r2SCAN+rVV10 run on amorphous Si44Al33Ca23 oxynitride with 50% N (remark: a learned potential made the glass) finished: Cahill-Pohl minimum thermal conductivity at 300 K = 1.3 W/(m K), Cahill-Pohl minimum thermal conductivity at high temperature = 1.7 W/(m K), longitudinal speed of sound = 7.73 km/s, transverse speed of sound = 4.46 km/s
r2SCAN with HSE06's shift run on amorphous silicon calcium phosphorus boron oxide (Ca/(Si+Ca+P+B) = 0.29, P/(Si+Ca+P+B) = 0.11, B/(Si+Ca+P+B) = 0.08) (remark: a learned potential made the glass) finished: calculated Tauc gap = 6.876 eV, refractive index at 633 nm = 1.563